DFT results

At the r2SCAN+U+rVV10 level, MgMn2TeCl4 (space group P-3m1) shows a largest atomic moment of 4.40 μB, a magnetisation of 0.00 T and a lead of parallel spins over the best other order of -49 meV per magnetic atom.
At the DFT (r2SCAN) level, Pr2Tc3O9 (space group P-3c1) (remark: 4f moments left out) shows a largest atomic moment of 1.58 μB, a magnetisation of 0.00 T and a lead of parallel spins over the best other order of -308.5 meV per magnetic atom.
According to DFT (r2SCAN), Gd2O3 (space group Pnma) has a largest atomic moment of 6.84 μB, a magnetisation of 0.00 T and a lead of parallel spins over the best other order of -3 meV per magnetic atom.
At the DFT (r2SCAN) level, MnFeO2(OH)2 (space group P21) shows a largest atomic moment of 3.73 μB, a magnetisation of 0.00 T and a lead of parallel spins over the best other order of -186 meV per magnetic atom.
According to r2SCAN+U, CoMnI4 (space group P2221) has a largest atomic moment of 4.52 μB, a magnetisation of 0.00 T and a lead of parallel spins over the best other order of -34 meV per magnetic atom.
At the r2SCAN+rVV10 level, Ti2Cl (space group R-3m) (remark: the magnetic order is undecided) shows a largest atomic moment of 0.17 μB, a magnetisation of 0.05 T, a size of the spin polarisation at Fermi level of 34 % and a lead of parallel spins over the best other order of 3 meV per magnetic atom.
At the DFT (r2SCAN) level, RbLiOs2O6 (space group P63/mcm) shows a largest atomic moment of 1.25 μB, a magnetisation of 0.00 T and a lead of parallel spins over the best other order of -391 meV per magnetic atom.
At the DFT (r2SCAN) level, MgFeS2 (space group R-3m) shows a largest atomic moment of 3.45 μB, a magnetisation of 0.00 T and a lead of parallel spins over the best other order of -64 meV per magnetic atom.
According to DFT (r2SCAN), Mn4O2I3Br (space group Amm2) has a largest atomic moment of 3.95 μB, a magnetisation of 0.00 T and a lead of parallel spins over the best other order of -159 meV per magnetic atom.
According to DFT (r2SCAN), Hf6Cu3Al4 (space group C2/m) has a largest atomic moment of 0.52 μB, a magnetisation of 0.00 T, a size of the spin polarisation at Fermi level of 0.0 % and a lead of parallel spins over the best other order of -17 meV per magnetic atom.
According to DFT (r2SCAN), Nb3Co6Ga2Si (space group Immm) has a largest atomic moment of 1.27 μB, a magnetisation of 0.53 T, a size of the spin polarisation at Fermi level of 100 % and a lead of parallel spins over the best other order of 132 meV per magnetic atom.
At the DFT (r2SCAN) level, SrCaNp2O8 (space group C2/m) (remark: the magnetic order is undecided) shows a largest atomic moment of 0.96 μB, a magnetisation of 0.00 T and a lead of parallel spins over the best other order of 0.0 meV per magnetic atom.
According to DFT (r2SCAN), LiAgVO4 (space group I212121) (remark: the magnetic order is undecided) has a largest atomic moment of 0.46 μB, a magnetisation of 0.14 T and a lead of parallel spins over the best other order of 0.9 meV per magnetic atom.
According to DFT (r2SCAN), Nb2Co3Ga (space group P63/mmc) has a largest atomic moment of 1.90 μB, a magnetisation of 0.91 T, a size of the spin polarisation at Fermi level of 10 % and a lead of parallel spins over the best other order of 36 meV per magnetic atom.
According to DFT (r2SCAN), Li8GdAg (space group P4/mmm) has a largest atomic moment of 7.43 μB, a magnetisation of 0.00 T, a size of the spin polarisation at Fermi level of 0.0 % and a lead of parallel spins over the best other order of -10 meV per magnetic atom.
At the hybrid DFT (HSE06) level, MnFeGaS4 (space group I-4) shows a largest atomic moment of 4.24 μB, a magnetisation of 0.00 T and a lead of parallel spins over the best other order of -163 meV per magnetic atom.
At the r2SCAN+rVV10 level, YThBi (space group P4/nmm) (remark: the magnetic order is undecided) shows a largest atomic moment of 0.26 μB, a magnetisation of 0.00 T, a size of the spin polarisation at Fermi level of 0.0 % and a lead of parallel spins over the best other order of -2 meV per magnetic atom.
At the r2SCAN+U level, Ni4O5 (space group I4/m) shows a largest atomic moment of 1.42 μB, a magnetisation of 0.00 T, a size of the spin polarisation at Fermi level of 0.0 % and a lead of parallel spins over the best other order of -9 meV per magnetic atom.
According to DFT (r2SCAN), GdRu2CP (space group Cmcm) has a largest atomic moment of 6.97 μB, a magnetisation of 0.00 T, a size of the spin polarisation at Fermi level of 0.0 % and a lead of parallel spins over the best other order of -7 meV per magnetic atom.
According to r2SCAN+U+rVV10, NaVMoCl6 (space group P312) has a largest atomic moment of 2.41 μB, a magnetisation of 0.00 T and a lead of parallel spins over the best other order of -439 meV per magnetic atom.
According to DFT (r2SCAN), NaSrRu8O16 (space group P4/m) has a largest atomic moment of 0.25 μB, a magnetisation of 0.11 T, a size of the spin polarisation at Fermi level of 46 % and a lead of parallel spins over the best other order of 7 meV per magnetic atom.
According to r2SCAN+U, Li2MnSiO4 (space group P21) has a largest atomic moment of 4.03 μB, a magnetisation of 0.00 T and a lead of parallel spins over the best other order of -26 meV per magnetic atom.
According to DFT (r2SCAN), Ca3Ni3Pt2O12 (space group C2/m) (remark: the magnetic order is undecided) has a largest atomic moment of 1.62 μB, a magnetisation of 0.00 T and a lead of parallel spins over the best other order of -1 meV per magnetic atom.
According to DFT-PBE, cubic perovskite KNiF3 (space group Pm-3m) has a largest atomic moment of 1.56 μB, a magnetisation of 0.00 T and a lead of parallel spins over the best other order of -187 meV per magnetic atom. In experiments on it, the ordered moment is 1.9 μB (perovskite, for Ni, neutron diffraction).